optB88-vdW//rev-vdW-DF2 predicts that Mo((CH3)3CN)2(N(CH3)2)2 adsorbed on Si-terminated Mo5Si3(110) (remark: the same calculation in rev-vdW-DF2 missed its lab check; some starts fell apart, so it may be short-lived) has a ΔE$_{ads}$ (negative for stable adsorption) of -2.44 eV and a reaction energy to form it from solid molybdenum and gaseous CH$_4$, NH$_3$ and H$_2$ of 7.69 eV. rev-vdW-DF2//r2SCAN+rVV10 predicts that Ga(tBu)3 adsorbed on α-cristobalite SiO2(101) with 4.9 single silanols per nm² (0.61 intact molecules per nm²) (remark: the same calculation in r2SCAN+rVV10 missed its lab check) has a binding energy to the surface (negative if bound) of -0.95 eV. rev-vdW-DF2//r2SCAN+rVV10 gives AsH3 adsorbed on Si(111), with one CH3 on each top Si atom (coverage 0.87 per nm², intact) (remark: not checked against measurements) a binding energy to the surface (negative if bound) of -0.14 eV. HSE06-D3//r2SCAN+rVV10 gives GaMe3 adsorbed on hydroxylated β-Ga2O3(010), with 5.8 terminal OH and 5.8 bridging OH per nm² (0.73 intact molecules per nm²) (remark: not checked against measurements) a binding energy to the surface (negative if bound) of -1.08 eV. RPBE-D3//r2SCAN+rVV10 gives the SiH$_4$/monoclinic HfO$_2$(001) adsorption system, bare surface (0.95 intact molecules per nm²) (remark: not checked against measurements; the surface is metastable, as it has a lower form; at best metastable, as a reacted form is lower in r2SCAN+rVV10; a bond of the surface opens) a binding energy to the surface (negative if bound) of -0.99 eV. rev-vdW-DF2//r2SCAN+rVV10 predicts that HCOOH on hydroxyl-covered wurtzite ZnO (10-10) with μ1-OH, bridging OH and H$_2$O densities of 3.0, 3.0 and 3.0 nm⁻², respectively (0.75 intact molecules per nm²) (remark: not checked against measurements; at best metastable, as a reacted form is lower in r2SCAN+rVV10) has a binding energy to the surface (negative if bound) of -0.73 eV. RPBE//rev-vdW-DF2 gives N$_2$(ads) on NH-precovered Ru(0001) with a NH areal density of 5.9 × 10^14 cm⁻² (simulation cell of 1.02 nm² in the surface plane) (remark: the same calculation in rev-vdW-DF2 missed its lab check on clean surfaces) a ΔE$_{ads}$ (negative for stable adsorption) of -0.27 eV and an adsorption energy penalty vs. the clean surface (positive = weaker binding) of 0.04 eV. RPBE-D3//r2SCAN+rVV10 predicts that Hf(OEt)4 adsorbed on amorphous Al2O3 with 7.2 OH per nm² (coverage 0.45 per nm², intact) (remark: not checked against measurements; one small patch, and a learned potential made the glass; counts from the monomer, though the vapour can be largely dimers; the surface is metastable, as it has a lower form; a bond of the surface opens) has a binding energy to the surface (negative if bound) of -2.19 eV. r2SCAN+rVV10//rev-vdW-DF2 gives MoO$_2$Cl$_2$ on O-precovered Mo(321) (10.8 O/nm²) (simulation cell of 1.11 nm² in the surface plane) (remark: the same calculation in rev-vdW-DF2 missed its lab check on clean surfaces; the layer rearranges into a higher form than its reference, and a lower one may exist; an adsorbed state may be short-lived) a ΔE$_{ads}$ (negative for stable adsorption) of -3.09 eV. optB88-vdW//rev-vdW-DF2 gives CH$_3$C(CH$_3$)NH on Co/Si-terminated CoSi(100) (remark: the same calculation in rev-vdW-DF2 missed its lab check) a ΔE$_{ads}$ (negative for stable adsorption) of -1.72 eV and a formation energy relative to CH$_4$(g), NH$_3$(g) and H$_2$(g) of 1.37 eV. HSE06-D3//r2SCAN+rVV10 gives SiMe3Cl adsorbed on Ge(100)-(2×1), with one OH and one H on each dimer, and every OH on the same side of the row (0.78 intact molecules per nm²) (remark: not checked against measurements; at best metastable, as a reacted form is lower in r2SCAN+rVV10) a binding energy to the surface (negative if bound) of -0.56 eV. r2SCAN+rVV10 gives HfCl$_4$ adsorbed on the hydroxylated monoclinic ZrO$_2$ (001) surface (7.5 bridging OH/nm²) (0.93 intact molecules per nm²) (remark: not checked against measurements) a binding energy to the surface (negative if bound) of -2.75 eV. rev-vdW-DF2//r2SCAN+rVV10 predicts that RuCp2 adsorbed on bare MgO(100) (0.71 intact molecules per nm²) (remark: not checked against measurements) has a binding energy to the surface (negative if bound) of -0.47 eV. rev-vdW-DF2//r2SCAN+rVV10 predicts that Zr(NMe2)4 adsorbed on bare anatase TiO2(101) (0.52 intact molecules per nm²) (remark: not checked against measurements; partly dissociated, with a bond stretched by over 18%) has a binding energy to the surface (negative if bound) of -3.05 eV. ωB97M-V//r2SCAN+rVV10 predicts that EtSH adsorbed on Si0.5Ge0.5(100), with OH on each dimer's Si and H on its Ge, on alternate sides of the row (0.82 intact molecules per nm²) (remark: not checked against measurements; one random arrangement of the alloy) has a binding energy to the surface (negative if bound) of -0.53 eV. rev-vdW-DF2 gives CF$_3$COOH adsorbed on TiN(111) with O occupying all sites of the next N layer (1.08 intact molecules per nm²) (remark: not checked against measurements; an idealized termination; at best metastable, as a reacted form is lower in r2SCAN+rVV10) a binding energy to the surface (negative if bound) of -0.34 eV. ωB97M-V//r2SCAN+rVV10 gives the β-Si$_3$N$_4$(0001) surface bearing 6.0 OH and 6.0 NH per nm², with adsorbed NH$_3$ (0.67 intact molecules per nm²) (remark: not checked against measurements; the surface is metastable, as it has a lower form) a binding energy to the surface (negative if bound) of -0.59 eV. vdW-DF2 predicts that ZrCp(NMe2)3 adsorbed on θ-TaN(0001), with a full layer of NH in the places of the next N (coverage 1.12 per nm², intact) (remark: not checked against measurements; an idealized termination) has a binding energy to the surface (negative if bound) of -0.85 eV. RPA@PBEsol//r2SCAN+rVV10 gives CH$_4$ adsorbed on monolayer MoS$_2$ (freestanding) (0.72 intact molecules per nm²) (remark: not checked against measurements) a binding energy to the surface (negative if bound) of -0.09 eV. RPBE//rev-vdW-DF2 predicts that Al(CH3)3 adsorbed on W(110) (remark: the same calculation in rev-vdW-DF2 missed its lab check; some starts fell apart, so it may be short-lived) has a ΔE$_{ads}$ (negative for stable adsorption) of -0.60 eV and a formation energy (reference species: Al(s), CH$_4$(g), H$_2$(g)) of 1.50 eV. optB88-vdW//rev-vdW-DF2 gives Cu(hfac)(vtms) adsorbed on Al-terminated θ-CuAl2(001) precovered with 5.5 CH3 per nm² (1.83 nm² cell, hfac: hexafluoroacetylacetonate, vtms: vinyltrimethylsilane, SiC5H12) (remark: the same calculation in rev-vdW-DF2 missed its lab check on clean surfaces; the surface itself rearranges; the layer rearranges into a higher form than its reference, and a lower one may exist; it may split as it lands) a ΔE$_{ads}$ (negative for stable adsorption) of -2.58 eV and an adsorption energy penalty vs. the clean surface (positive = weaker binding) of 1.10 eV. rev-vdW-DF2 predicts that the SiClF$_3$–NiSi(010) adsorption system (nickel/silicon surface termination, Miller indices in the b < a < c setting) (remark: this method missed its lab check) has a ΔE$_{ads}$ (negative for stable adsorption) of -0.26 eV and a ΔE$_{form}$ (ref. HF(g), SiH$_4$(g), HCl(g), H$_2$(g)) of -4.89 eV. RPBE//rev-vdW-DF2 predicts that Al(CH3)ClF adsorbed on Al-terminated γ-TiAl(110) (remark: the same calculation in rev-vdW-DF2 missed its lab check) has a ΔE$_{ads}$ (negative for stable adsorption) of -1.12 eV and a formation energy w.r.t. Al(s) + CH$_4$(g) + HCl(g) + HF(g) + H$_2$(g) of -2.77 eV. rev-vdW-DF2//r2SCAN+rVV10 predicts that AlCl3 adsorbed on amorphous Ta2O5 with 4.7 OH per nm² (coverage 0.79 per nm², intact) (remark: not checked against measurements; partly dissociated, with a bond stretched by over 18%; one small patch, and a learned potential made the glass; counts from the monomer, though the vapour can be largely dimers; the surface is metastable, as it has a lower form) has a binding energy to the surface (negative if bound) of -2.28 eV. optB88-vdW//rev-vdW-DF2 gives CpH(ads) on Ni(111) (remark: the same calculation in rev-vdW-DF2 missed its lab check) a ΔE$_{ads}$ (negative for stable adsorption) of -1.64 eV and a formation energy relative to CH$_4$(g) and H$_2$(g) of 4.34 eV. r2SCAN+rVV10//rev-vdW-DF2 predicts that H$_2$ on B-precovered Ir(111) (23.3 B/nm²) (simulation cell of 1.03 nm² in the surface plane) (remark: the same calculation in rev-vdW-DF2 missed its lab check on clean surfaces; the search may have missed a lower arrangement of the layer) has a ΔE$_{ads}$ (negative for stable adsorption) of -0.09 eV and an adsorption energy penalty vs. the clean surface (positive = weaker binding) of -0.03 eV. rev-vdW-DF2 gives HCl adsorbed on Rh(111) precovered with 7.0 Cl per nm² (1.01 nm² cell) (remark: this method missed its lab check on clean surfaces) a ΔE$_{ads}$ (negative for stable adsorption) of -0.23 eV. RPBE//rev-vdW-DF2 predicts that Al(CH3)3 adsorbed on Al-terminated RuAl(100) precovered with 14.9 Al per nm² (1.07 nm² cell) (remark: the same calculation in rev-vdW-DF2 missed its lab check on clean surfaces; an adsorbed state may be short-lived; the layer is metastable) has a ΔE$_{ads}$ (negative for stable adsorption) of 0.08 eV.